With r2SCAN meta-GGA, we obtain for lithium antimonide (Li3Sb) in Fm-3m, no. 225 an energy of formation of -0.7 eV/atom.